gaseous BH3(NHMe2), name: (dimethylamine)trihydridoboron
functional: binary-encounter-Bethe (BEB) theory on Hartree-Fock orbitals with an ωB97M-V threshold
remark: not checked against measurements
total electron ionization (EI) cross-section maximum: 11.2 Å²
electron impact energy at maximum σ_ion: 72 eV

aluminum–iron neutral-atom pair in isolation, ΔE = E_pair − ΣE_atom, lowest electronic state identified
functional: scalar-relativistic Hartree-Fock
remark: not checked against measurements
E_int at R = 0.45 Å: 932.3 eV
E_int at R = 0.5 Å: 690.4 eV
E_int at R = 0.6 Å: 405.7 eV
E_int at R = 0.7 Å: 253.4 eV
E_int at R = 0.8 Å: 158.7 eV
E_int at R = 0.9 Å: 98.56 eV

bare Cu(111), C atom (bonded to 3 H and C) of intact adsorbed BuOH, coverage 1.14 per nm²
functional: PBEsol ΔSCF on r²SCAN+rVV10 geometries
remark: its lab check passed, but had no case like this; the hole is probably overscreened in this small cell
binding energy of the C 1s photoemission line (zero at the Fermi level, calibrated using one measured line): 284.55 eV

AlMe3 adsorbed on fluorinated hexagonal La2O3(0001), with 15.0 F per nm², coverage 0.83 × 10¹⁴ cm⁻², molecular state
functional: rev-vdW-DF2//r²SCAN+rVV10
remark: not checked against measurements; one of several forms of this termination; the surface is metastable, as it has a lower form
adsorption energy with respect to half a free trimethylaluminium dimer: -0.70 eV

zinc-blende SiGe (F4̄3m), interstitial carbon, an ordered alloy, charge +1, spin 1/2, about C2v symmetry, nucleus: Si with 4 Ge at 2.39 to 2.40 Å, 9.17 Å from the atom with the most spin, mean of 4 alike
functional: HSE06
remark: sensitive to the k-mesh
spin-up minus spin-down electron count in the atom's Voronoi cell: 0.003 electrons
net p-electron spin within the atom's projector augmented-wave sphere: 0.001 electrons

bcc W(110) / C11b WSi2(110) junction, sequence from the lowest layer up, 10:4 near-coincidence of surface cells, strains within 0.5%, 5° rotation between one crystal's close-packed rows and the next's
functional: PBEsol with spin–orbit coupling + Landauer transport
remark: the same calculation in r2SCAN missed its lab check on sharp joins of pure metals; an idealized interface; sensitive to the cell, as the crystal has few channels
Sharvin-corrected specific resistance: 11.1 fΩ m²
R̄ (incident from bottom W): 91.4 %
averaged electron reflection probability from the overlying WSi₂ side: 51.5 %
ballistic Landauer conductance per unit area: 0.06464 ×10¹⁵ S/m²

aqueous cleavage of the Si-O bond of Si(OSi(OH)3)F2-OSi(OH)3 (a cluster model of SiO2) by HF with H3O⁺, associative reaction path, 1 M etchant as a preformed complex, 3 added explicit waters
functional: ωB97M-V/C-PCM//B3LYP-D4
remark: this method missed its lab check; the change with temperature is unreliable
log10 of the per-bond transition state theory rate in s⁻¹ at 80 °C with 1 M preformed etchant complex: 3.1

the CsCl-type IrAl(110) / 7.9 Cl atoms per nm² / CsCl-type IrAl(110) junction, listed from the bottom up, close-packed rows parallel
functional: LAK + Landauer transport
remark: the same calculation in r2SCAN missed its lab check on sharp joins of pure metals; an idealized interface
Sharvin-corrected specific resistance: 15.2 fΩ m²
average electron reflection coefficient: 81.1 %
ballistic Landauer conductance per unit area: 0.05334 ×10¹⁵ S/m²

an isolated pair of neutral I and Au atoms, lowest electronic state found, relative to the separate atoms
functional: scalar-relativistic LDA
remark: not checked against measurements
E_int at R = 0.9 Å: 543.2 eV
E_int at R = 1 Å: 342.3 eV
E_int at R = 1.1 Å: 216.1 eV
E_int at R = 1.2 Å: 136.7 eV
E_int at R = 1.3 Å: 86.43 eV
E_int at R = 1.4 Å: 54.38 eV

the gas-phase ion-pair formation e⁻ + TiCl(OH)2 → TiCl(OH)⁺ + OH⁻ + e⁻
functional: ωB97M-V//ωB97X-D3(BJ)
remark: not checked against measurements
thermodynamic threshold (T = 0 K): 10.70 eV

β-Si3N4(0001) with 6.0 NH2 and 6.0 NH per nm², band of the bend of NH bonded to two Si (the higher in wavenumber of 2 such; one mode per cell) at the reacting site before the step N-H* + SiMe2(NMe2)2 → N-SiMe(NMe2)2* + CH4, 1.5 nm² cell
functional: PBEsol
remark: such values missed their lab check in r2SCAN+rVV10
harmonic frequency: 1186 cm^-1

ZnInGaO₄ (R3m), antimony atom occupying an indium lattice site, ordered model, q = +2
functional: PBEsol
Sb–O interatomic distance (5 closest O neighbours): 2.03 angstrom
radial force constant k_r between Sb and each of its 5 nearest O neighbours: 8.2 eV/Å²
distance between Sb and its 6th closest O neighbour: 2.04 angstrom
spring constant along the line from antimony to the 6th closest oxygen atom: 7.7 eV/Å²

clean (110)-oriented RuAl surface, C atom (bonded to 3 H and S) of intact adsorbed MeSH, adsorption density 1.00 nm⁻²
functional: PBEsol ΔSCF on r²SCAN+rVV10 geometries
remark: not checked against measurements; at best metastable, as a reacted form is lower
core-level C 1s binding-energy shift (relative to C bonded to 3 H and S in gaseous MeSH, after adding the adsorbate-free surface's work function): -1.83 eV

alpha-quartz SiO₂, nitrogen–nitrogen complex (N_O–N_O), charge +1, spin 1/2, about C1 symmetry, nucleus: O with 2 Si at 1.60 to 1.62 Å, 2.74 Å from the atom with the most spin
functional: HSE06
net p-electron spin within the atom's projector augmented-wave sphere: 0.017 electrons

clean Si(001)-2x1, Ge top layer, reaction Sb (adatom) + Ge (top layer) → Sb (top layer) + Ge (adatom) (an adatom's exchange into the top layer), A = 2.36 nm² per surface cell
functional: transition-state theory on rev-vdW-DF2//r²SCAN+rVV10
remark: not checked against measurements
log10 of the rate coefficient for crossing the barrier, in s⁻¹, at 400 °C: 7.8
log10 of the rate coefficient for crossing the barrier, in s⁻¹, at 600 °C: 9.0
log10 of the rate coefficient for crossing the barrier, in s⁻¹, at 800 °C: 9.7
log10 of the rate coefficient for crossing the barrier, in s⁻¹, at 1000 °C: 10.2

HfZrO₄ (Pc), platinum atom occupying a hafnium lattice site, total spin moment of 1 μB in the -1 charge state and 0 μB in the -2 charge state, with a metastable structure in the -2 charge state
functional: r²SCAN + one-dimensional multiphonon theory with HSE06 coupling
remark: such values missed their lab check badly, and real capture can be far faster
direct nonradiative multiphonon electron capture cross section at T = 300 K, initial charge state -1: 8e-18 cm²